Computed values

r2SCAN gives Ge3 Ni2 Rh1 Sc3 (Amm2) (+2.25% shear strain between [001] and [010]) an average DOS within approximately ±0.2 eV of the Fermi level of 0.462 states/eV per atom, an energy relative to the unstrained structure of 1.953 meV per atom and a stress in shear of 1.774 GPa. PBEsol predicts that As3 Ca2 Cr1 (P-1) has an average DOS within approximately ±0.4 eV of the Fermi level of 0.493 states/eV per atom, a modulus of rigidity (Hill average) of 24.70 GPa, a modulus of elasticity (Hill average) of 63.74 GPa, a Poisson's ratio (Hill) of 0.290, an isotropic aggregate V<sub>P</sub> of 4.266 km s⁻¹ and a S-wave velocity of the polycrystalline material of 2.320 km s⁻¹. PBEsol gives In2 N1 Zr6 (P4/mmm) (-1% uniaxial strain along [110]) an average DOS within approximately ±0.2 eV of the Fermi level of 0.988 states/eV per atom, an energy relative to the unstrained structure of 0.789 meV per atom and an axial stress under uniaxial loading (tensile positive) of -1.172 GPa. HSE12s gives Nb11Mo (Cmmm) an average DOS within approximately ±0.4 eV of the Fermi level of 1.138 states/eV per atom. SOGGA gives Mo2IrPt5 (Amm2) (+1% biaxial strain in the (001) plane) an average DOS within approximately ±0.2 eV of the Fermi level of 0.823 states/eV per atom, an energy relative to the unstrained structure of 4.739 meV per atom and a mean biaxial stress (tension positive) of 5.221 GPa. PET-OMat-S (machine-learned potential) predicts that HfCuSn (P63/mmc) has a lowest zone-centre optic mode frequency (negative when imaginary) of -89.91 cm-1. PBEsol+DMFT gives W2MoSe2Te4 (P3m1) a largest long-lived d-shell local moment in the paramagnetic state of 0.061 Bohr magnetons and a highest instantaneous on-site magnetic moment of the d electrons of 1.782 Bohr magnetons. PBEsol predicts that Hf1 Si4 Ta2 Ti1 (Pmmm) (on the lattice of HfTiV2Si4) has an average DOS within approximately ±0.2 eV of the Fermi level of 0.469 states/eV per atom. PBEsol predicts that Fe1 Ga1 Mn2 (P4/mmm) (remark: without LO-TO splitting) has a top zone-centre optical mode of 322 cm-1. PET-OMat-S (machine-learned potential) gives Cu7 Fe1 (I4/mmm) a B<sub>0</sub> of 141 GPa. PBEsol+DMFT predicts that Co6 Sb1 Si1 (P4/mmm) (-2.25% uniaxial strain along [001]) has a largest long-lived d-shell local moment in the paramagnetic state of 0.626 Bohr magnetons, a highest instantaneous on-site magnetic moment of the d electrons of 1.526 Bohr magnetons and a quasiparticle mass renormalisation of 1.741. SevenNet-l3i5+D3(BJ) (machine-learned potential) gives C<sub>16</sub>H<sub>22</sub>Br<sub>6</sub>F<sub>2</sub>P<sub>2</sub>Sn (P-1) (remark: without LO-TO splitting) a top zone-centre optical mode of 3147 cm-1. r2SCAN predicts that Al1 Ga4 N1 P4 (R3m) (on the lattice of AlGa4NAs4) has a calculated smallest valence-to-conduction band gap at the same k-point of 0.310 eV. PET-OMat-S (machine-learned potential) predicts that Cd2SnGeAs4 (Fmm2) has a volume of 28.0 Å³/atom. HSE06 predicts that Be1 S3 Te1 Zn3 (Imm2) (Cm order with 42% unlike pairs) has an absorption edge at α = 10 μm⁻¹ of 4.134 eV, a R at 589 nm of 18.59 %, an index of refraction at 589 nm of 2.516, an extinction coefficient κ (λ = 589 nm) of 0.000, an index of refraction at 193 nm of 3.327 and an extinction coefficient κ (λ = 193 nm) of 2.046. r2SCAN+D3(BJ) predicts that C<sub>4</sub>H<sub>8</sub>N<sub>10</sub>O<sub>8</sub> (P-1) (+0.8% biaxial strain in the (010) plane) has a calculated smallest valence-to-conduction band gap at the same k-point of 2.926 eV.